ordered Ge0.25Si0.75 (P-4m2), O_i, chemically ordered alloy by DFT-r2SCAN (remark: may be far off, from a poor partition) → QTAIM charge of the O atom with the defect in the 0 charge state -1.72 e
P at the Σ11 (113)[1-10] STGB of Ir (fcc), substitutional solute on the Ir site, 1.17 atoms nm⁻² by PBEsol + spin-orbit coupling + Landauer transport (remark: the same calculation in r2SCAN missed its lab check on pure metals' clean boundaries; may not be converged) → increase in resistance-area product over the clean boundary 0.071 fΩ m², areal resistance 0.399 fΩ m², average reflection probability R 43.6 %, area-normalized Landauer conductance 1.093 ×10¹⁵ S/m²
rutile SnO2 (P42/mnm), H_O, +1 charge state, 1 × 10²⁰ defects per cm³, excluding scattering by free carriers, isotropic average by HSE06 (partly with r²SCAN force constants) + T-matrix and Boltzmann transport (remark: the same calculation in r2SCAN missed its lab check on dopants that give free carriers) → lattice thermal conductivity at 300 K with defect scattering from the mass difference only 47.3 W/(m·K)
amorphous silicon oxycarbide with 9% C and no H (modelled as Si42C10O64), one triplet O2 molecule, at one cell's lowest site, centred 3.08 Å from the nearest atom of the undisturbed glass, closest contact O to O 3.02 Å by r²SCAN+rVV10 (remark: not checked against measurements; the glass is a bond-switching model; the search can miss sites where the gas takes an electron or reacts) → E_sol (vs. free gas, < 0 if bound) -0.28 eV, ZPE term in the dissolution energy 0.02 eV
O-terminated TiN(111) (1 ML of O on the sites of the next N layer, with H on one third of the O atoms), O atom (bonded to O, and to Ti of the surface; one of 2 alike) of intact adsorbed O2, surface concentration Γ = 1.08 nm⁻² by r²SCAN+rVV10 (remark: an idealized termination; at best metastable, as a reacted form is lower; a bond of the surface opens) → bonded O–O distance 1.45 Å, oxygen–titanium bond distance to the surface 1.84 Å, height above the topmost non-hydrogen atom of the adsorbate-free surface 2.5 Å
InP, Sb_In, defect charge of +2 by DFT-r2SCAN → Sb displacement from the ideal lattice site 0.00 Å
Σ99(771)[1-10] symmetric tilt GB in fcc Au by DFT-PBEsol (remark: the same calculation in r2SCAN missed its lab check; a lower structure may exist; may depend on the cell's size) → GB energy 0.359 J m-2
3-layer stack of GaSe in AbbA BccB AbbA stacking, atomic planes listed from the bottom, A/B/C for anions and a/b/c for cations by DFT (LDA) (remark: not checked against measurements) → in-plane lattice constant held at the single-layer value 3.706 Å, potential step (top vacuum minus bottom vacuum) 0.0 mV, perpendicular 2D polarization P_⊥ (positive from bottom to top) 0.000 pC/m
m-HfO2, Ta_i, net magnetization 0 μB (q = +5), 1 μB (q = +4) by DD-r²SCAN (remark: the same atoms are lower as another defect; an unsure charge correction; from an extrapolated curve; such barriers missed their lab check, and real ones can be far lower) → classical electron-capture energy barrier from the crossing of the configuration-coordinate curves, initial charge +5 2.47 eV
polar orthorhombic (Pca21) Hf0.75Zr0.25O2 with uncompensated vacancies on 1.56% of the O sites, stress-free, one quasi-random Hf24Zr8O63 cell, single domain, axis 1 the long one and 3 along the polarization as counted from fluorite by DFT (LDA) (remark: not checked against measurements) → piezoelectric stress coefficient e33 -1.71 C/m², piezoelectric stress coefficient e31 -1.19 C/m², piezoelectric stress coefficient e32 -1.43 C/m², piezoelectric stress coefficient e15 -0.16 C/m², piezoelectric stress coefficient e24 0.73 C/m²
Mo (110), bare, full inhibitor layer of acetylacetone (enol) (bound by Hacac → C5H7O2* + ½ H2), 1.54 nm² surface unit cell, packing density 3.3 molecules/nm² by r²SCAN+rVV10 (remark: this method missed its lab check on layers' densities and losses; this form may be reached only by further steps) → layer-averaged reaction energy per molecule -2.79 eV, re-adsorption reaction energy of the least strongly bound molecule -1.55 eV
W (110), bare, tetrakis(dimethylamido)hafnium adsorbed on a full inhibitor layer of methanesulfonic acid (bound by MeSO3H → CH3SO3* + ½ H2; 6.1 per nm²), A = 1.48 nm² per cell by r²SCAN+rVV10 (remark: not checked against measurements) → molecular adsorption energy (negative if bound) -0.79 eV
hydroxylated (101) face of α-cristobalite SiO2 with 4.9 OH nm⁻² present as single silanols, band of the O-C stretch of CH3 bonded to O (mixed with the Hf-O stretch of O bonded to C and Hf; the highest in wavenumber of 3 such; one mode per cell) at the reacting site after the step O-H* + Hf(OMe)4 → O-Hf(OMe)3* + MeOH, in-plane cell area of 1.6 nm² by rev-vdW-DF2 (remark: not checked against measurements; the product may have lower forms) → IR band intensity per simulation cell (electric field along the surface normal) 160 km/mol
neutral Ca atom interacting with a neutral Cs atom in vacuum, lowest electronic state found, relative to the separated-atom limit by scalar-relativistic LDA (remark: not checked against measurements) → interaction energy at a separation of 0.25 Å 11113.2 eV, interaction energy at a separation of 0.3 Å 7174.8 eV, interaction energy at a separation of 0.35 Å 4845.7 eV, interaction energy at a separation of 0.4 Å 3412.3 eV, interaction energy at a separation of 0.45 Å 2487.1 eV, interaction energy at a separation of 0.5 Å 1853.8 eV
gaseous Ge(OH)(dmap), name: (1-dimethylamino-2-propoxo)(hydroxo)germanium by ωB97M-V//ωB97X-D3(BJ) → O 2p contribution to the hole orbital after ionisation without geometry relaxation 29 %, Ge 4p contribution to the hole orbital after ionisation without geometry relaxation 29 %, Ge 4s contribution to the hole orbital after ionisation without geometry relaxation 27 %, C 2p contribution to the hole orbital after ionisation without geometry relaxation 5 %, N 2p contribution to the hole orbital after ionisation without geometry relaxation 4 %, hole-orbital RMS radius (vertical ionisation) 1.9 Å
gaseous NiF(OH)⁻, anion of: fluoro(hydroxo)nickel by ωB97M-V//ωB97X-D3(BJ) → spin multiplicity of the lowest electronic state 2